Calculated properties

An In atom (neighbours O at 2.12, 2.17, 2.18 and 2.29 Å; H at 1.82 Å; nearest metal Zn at 2.99 Å; 1.82 Å from the defect) at an O vacancy holding two H (charge 0; as two H on metals; the missing O was bonded to 3 In and 1 Zn; nearest metals In at 2.0 Å, Zn at 2.3 Å, In at 2.5 Å, In at 2.5 Å and Zn at 2.6 Å) in amorphous oxide with a metal composition of In:Ga:Zn = 2:1:3 was studied in r²SCAN (remark: not checked against measurements; a learned potential made the glass; with the core hole its sign may differ), where its initial-state contribution to the In 1s binding energy shift from the average over In atoms in the defect-free film equals 0.16 eV and its ΔEB(In 1s, initial state) with respect to the same site in the defect-free cell equals -0.13 eV. Within DD-RSH-CAM, Sn on Zn's site in zinc-blende ZnS (F-43m) (remark: a charge may not be stable) is found to have a full width at half maximum of the emission band at 300 K for hole capture at charge +1 of 0.49 eV. Within RPBE, migration of the Cu_Ta–Va_Ta pair in cubic TaC (path: the lowest for long-range travel) (remark: not checked against measurements) is found to have a migration barrier of 3.89 eV. cubic ZnS (F-43m) with Cl at 6.25% of the S positions and a dopant density of 1.6 × 10²¹ /cm³ (periodic array of neutral dopants, at the undoped r2SCAN lattice, no spin-orbit coupling) was studied in LAK on r2SCAN geometries (remark: not checked against measurements), where its rigid-band EF − E_CBM of the pure host at equal electron concentration equals 1.079 eV and its DOS at the Fermi level in the rigid-band approximation (undoped host, same electron density) equals 8.2e+21 per eV per cm³. A freestanding 1.14 nm (10-10) film of trigonal Cu2Al3 (P-3m1, #164) (10 atomic layers, both faces Al-terminated, 300 K, current along [1-210]) was studied in PBEsol on rescaled r2SCAN geometries (remark: not checked against measurements), where its ballistic conductance normalised to width equals 9.01 G₀/nm, its ballistic Landauer conductance per cross-sectional area G/A equals 0.615 ×10¹⁵ S/m², its ballistic G/A as a fraction of the bulk value equals 1.06 and its σ/σ_bulk in the constant relaxation time approximation with τ = τ_bulk equals 0.867. Within optB88-vdW//rev-vdW-DF2, Al(CH3)2Cl(ads) → Al(CH3)Cl(ads) + CH3(ads) on RuAl(100) (Al termination, Al precoverage 14.9 nm⁻²) (1.07 nm² cell) (remark: the same calculation in rev-vdW-DF2 missed its lab check on clean surfaces' barriers; the barrier may be too high, as the path starts above the reactants' lowest state; the layer is metastable; no saddle was found on the path) is found to have an energy of the highest point on the proposed path relative to the adsorbed reactant of 0.34 eV, a highest energy on the proposed pathway, relative to the vapor-phase reactant of -0.92 eV and a change in peak energy of the proposed reaction pathway from the clean surface, both referenced to the gas phase of 0.06 eV. the gas-phase proton-transfer reaction Nb(OH)F4 + H2O → Nb(OH)2F3 + HF was studied in CCSD(T)//ωB97X-D3(BJ) (remark: the same calculation in ωB97M-V missed its lab check on activation energies; the saddle lies below the separated products; its basis overbinds saddles with such heavy atoms, so the barrier is probably too low), where its singlet TS enthalpy relative to isolated reactants (T = 298 K) equals 1.5 kJ/mol. A substitutional K impurity at the Al site in corundum (Al2O3) (charge -2, K relaxed off the site) was studied in PBEsol (partly with r2SCAN force constants) + T-matrix (remark: not checked against measurements; the defect's scattering is probably a little low; a charged defect's resonance can depend on the cell's size), where its ν_res, lowest resonant scattering frequency of phonons, sharp or broad, from phase shifts equals 4.4 THz. the aqueous cleavage of the Si-C bond of Si(OH)3-CH3 (a cluster model of a low-k organosilicate) by HF (2 further explicit waters, etchant at 1 mol/L, associative path) was studied in PBE0-D3(BJ)/SMD//B3LYP-D4 (remark: this method missed its lab check), where its Gibbs energy change ΔG for forming the prereaction complex from the separated reactants at 25 °C equals 18.9 kJ/mol, its relative Gibbs free energy of TS1 (Si-F bond forming and 2 H transfers, 25 °C, separated reactants set to zero) equals 75.5 kJ/mol, its relative Gibbs energy of the intermediate adduct (25 °C, separated reactants taken as zero) equals 68.5 kJ/mol, its free energy of the second transition state (Si–C bond breaking and hydrogen transfer) relative to the isolated reactants at 25 °C equals 165.8 kJ/mol and its G(product complex) − G(separated reactants) at 25 °C equals -86.9 kJ/mol. A C atom (bonded to H and 2 C, and to 2 W of the surface) of intact adsorbed ZrCp(NMe2)3 on adsorbate-free W(110) (coverage 0.88 per nm²) was studied in r2SCAN on r2SCAN+rVV10 geometries (remark: partly dissociated, with a bond stretched by over 18%), where its initial-state Bader charge of C (no core hole) equals -0.28 e, its atoms-in-molecules (AIM) charge on C with the core vacancy present and its charge counted equals -1.20 e and its change in adsorbate Bader electron population from the ground state to the core-hole state (overestimates electron transfer) equals 0.83. The reaction O-Sn(NMe2)3* + H2O → O-Sn(NMe2)2(OH)* + HNMe2 (co-reactant's ligand exchange; following O-H* + Sn(NMe2)4 → O-Sn(NMe2)3* + HNMe2; the grafted Sn is bonded to two O of the surface) on hydroxylated (-111) surface of monoclinic HfO2, bearing 2.3 terminal and 2.3 bridging OH groups per square nanometre (1.31 nm² cell) was studied in HSE06-D3(BJ)//r2SCAN+rVV10 (remark: r2SCAN+rVV10 missed its lab check on barriers; a higher saddle may lie on the way; the barrier may be largely the molecule's release from another site), where its transition-state energy relative to the adsorbed state equals 1.33 eV, its ETS relative to separated reactants equals 0.06 eV and its reverse reaction barrier relative to the adsorbed product state equals 0.86 eV. A substitutional Be impurity at the Zr site in monoclinic ZrO2 (net spin 0 μB at charge 0 and 1 μB at charge -1, in a metastable form at charge -1) was studied in DD-r2SCAN (remark: it has rearranged away from the named sites; the same atoms are lower as another defect; one charge is never the lowest (negative U); from an extrapolated curve; such values missed their lab check), where its relaxation energy in charge state 0, from the equilibrium geometry of charge state -1 equals 3.12 eV and its relaxation energy in charge state -1, from the equilibrium geometry of charge state 0 equals 4.18 eV.